[r2SCAN+rVV10 with HSE06 band edges] GaSe in C2/m, hydrogen in an interstitial position (H_i), at the chemical potential limit most favorable to the defect: formation energy with Fermi level in mid gap = 1.58 eV
[r2SCAN+rVV10 with HSE06 band edges] K3OI in Pm-3m, hydrogen in an interstitial position (H_i), at the chemical potential limit most favorable to the defect (remark: further charges may be stable): formation energy with Fermi level in mid gap = 0.03 eV
[r2SCAN with HSE06 band edges] Cd2OSe in I-42d, native oxygen interstitial (O_i), at the chemical potential limit most favorable to the defect: formation energy with Fermi level in mid gap = 1.28 eV
[r2SCAN with HSE06 band edges] RhZnF5 in C2/c, fluorine vacancy defect (Vac_F), 4e site at (0, 0.12, 0.25), most favorable growth conditions for the defect: formation energy with Fermi level in mid gap = 1.27 eV
[r2SCAN with HSE06 band edges] RuAsSe in P21, As vacancy, site 2a at 0.35 0.63 0.38, in the growth that favours it most (remark: further charges may be stable): formation energy with Fermi level in mid gap = 2.56 eV
[r2SCAN with HSE06 band edges] CaGeO3 in P-1, oxygen vacancy defect (Vac_O), 2i site at (0.36, 0.88, 0.62), under the growth conditions most favorable for the defect (remark: further charges may be stable): formation energy with Fermi level in mid gap = 0.56 eV
[r2SCAN+rVV10 with HSE06 band edges] rock-salt SrTe, lithium atom occupying a strontium lattice site (Li_Sr), at the chemical potential limit most favorable to the defect (remark: further charges may be stable): formation energy with Fermi level in mid gap = 0.39 eV
[r2SCAN with HSE06 band edges] AlN, zinc atom occupying an aluminum lattice site (Zn_Al), at the chemical potential limit most favorable to the defect (remark: further charges may be stable): formation energy with Fermi level in mid gap = 1.13 eV
[r2SCAN with HSE06 band edges] wurtzite-stannite MgCu2SiSe4, silicon-on-magnesium antisite (Si_Mg), at the chemical potential limit most favorable to the defect: formation energy with Fermi level in mid gap = 1.99 eV
[r2SCAN+rVV10 with HSE06 band edges] SnAg2Te2Se in Cmc21, selenium-on-tellurium antisite (Se_Te), at the chemical potential limit most favorable to the defect: formation energy with Fermi level in mid gap = 0.05 eV
[r2SCAN with HSE06 band edges] AlZn2CuS4 in I-42m, copper vacancy defect (Vac_Cu), at the chemical potential limit most favorable to the defect: formation energy with Fermi level in mid gap = -0.27 eV
[r2SCAN with HSE06 band edges] Ca2SnO4 in Pbam, Ni on Sn's site, in the growth that favours it most (remark: further charges may be stable): formation energy with Fermi level in mid gap = 1.17 eV
[r2SCAN with HSE06 band edges] CuNdS2 in P21/c, terbium atom occupying a neodymium lattice site (Tb_Nd), at the chemical potential limit most favorable to the defect: formation energy with Fermi level in mid gap = 0.06 eV
[r2SCAN with HSE06 band edges] Cu10Te4S13 in Cm, promethium atom occupying a tellurium lattice site (Pm_Te), Wyckoff site 2a, (x, y, z) = (0.21, 0, 0.53), atomic chemical potentials minimizing the defect formation energy: formation energy with Fermi level in mid gap = 1.90 eV
[r2SCAN with HSE06 band edges] RbSmO2 in R-3m, N on O's site, in the growth that favours it most: formation energy with Fermi level in mid gap = 2.21 eV
[r2SCAN with HSE06 band edges] Cd2Si2AsP3 in C2, carbon atom occupying an arsenic lattice site (C_As), at the chemical potential limit most favorable to the defect: formation energy with Fermi level in mid gap = 2.08 eV